Computed values

formula  symmetry  system  theory  remark  result
rhombohedral Bi₂Te₂Se  R3m, rhombohedral  2D form, 2L  PBE+D3(BJ)  -  mean nearest-neighbour distance 3.022 angstrom; out-of-plane distance between the outermost atoms 17.33 angstrom; mean spacing of neighbouring layers 9.910 angstrom
cubic SrPbTi₂O₆  Fm-3m, cubic  -  SevenNet-0+D3(BJ) (machine-learned potential)  doubtful: the cell and its end members may not have kept one structure  mixing enthalpy with respect to Pm-3m SrTiO₃ and Pm-3m PbTiO₃ 0.377 meV per atom
HfSSe  P3m1  sheet, 1 layer  HSE06@PBE  -  electron affinity χ 4.66 eV
trigonal B₂AlAsSb₂  P3m1, trigonal  Bi_Sb (4-fold site), 1-in-8 replacement  PBE+D3  doubtful: it includes the strain energy of another functional's geometry  energy of substitution 0.81 eV
cubic Hf₄Co₇Ge₆  Im-3m, cubic  Hf_Co⁰ (6-fold site), 34-atom host supercell, chemical potentials taken from the elemental phases  PET-OMat-S (machine-learned potential)  -  energy of formation 1.32 eV
monoclinic NbW₃S₄Se₄  Pm, monoclinic  -  GFN1-xTB (tight binding)  -  electronic density of states near the Fermi level (within about 0.4 eV) 0.310 states/eV per atom
monoclinic MoReS₄  Cm, monoclinic  2D form, 2L  PBE+D3(BJ)  -  cleaving energy 0.59 J/m2
zinc-blende CdS  -  V_Cd⁰, simulation box of 32 atoms  DFT (PBEsol)  -  mean radial displacement of the defect's first coordination shell (positive outward) -0.138 angstrom; displacement d_max of the most displaced host atom 0.138 angstrom